formula	symmetry	method	result	measured
La8 Lu1 Na1 O26 Si6	P3	DFT (r2SCAN)	computed direct band gap 5.01 eV	-
Al1 Ge1 O3	P3̄1m	hybrid DFT (HSE06)	computed direct band gap 5.04 eV; computed Eg (with SOC) 5.04 eV	-
B2 O6 Sr1 Zr1	R3̄	DFT (r2SCAN)	computed direct band gap 5.27 eV	-
cristobalite-type BPO4	I-4	hybrid DFT (HSE06)	computed direct band gap 9.91 eV	-
MgTiN2	I-42d	hybrid DFT (HSE06)	computed direct band gap 3.82 eV	-
Ac1 Nb1 O6 Zr1	C2/m	PBE0	computed direct band gap 6.19 eV; density 6.24 g/cm³	-
H4 N4 Tc1 V1	Pbcm	r²SCAN+rVV10	computed direct band gap 1.53 eV	-
BeCl₂ (beryllium chloride)	P4₂/nmc	hybrid DFT (HSE06)	computed direct band gap 6.62 eV	-
Ca1 O12 Ta2 Ti2 Zn2	P1̄	hybrid DFT (HSE06)	computed direct band gap 5.02 eV; density 5.86 g/cm³	-
CaTa₂O₆ (calcium metatantalate)	P3̄1m	hybrid DFT (HSE06)	computed direct band gap 5.86 eV; computed Eg (with SOC) 5.83 eV	CaTa2O6 (phase not stated): band gap = 4.0 eV
MgHg2ZnTe4	I-42m	hybrid DFT (HSE06)	computed direct band gap 1.21 eV	-
Br1 F1 O1 Ti1	Cmcm	hybrid DFT (HSE06)	computed direct band gap 2.32 eV	-
Hf2 O3 Se1	P2₁	r²SCAN+rVV10	computed direct band gap 3.12 eV	-
ScO2	Immm	DFT (r2SCAN)	computed direct band gap 3.68 eV	-
Ba1 Cu2 O4	Cmmm	hybrid DFT (HSE06)	computed direct band gap 3.03 eV	-
Cu3 Mg2 O6 Ta1	C2/m	hybrid DFT (HSE06)	computed direct band gap 3.06 eV	-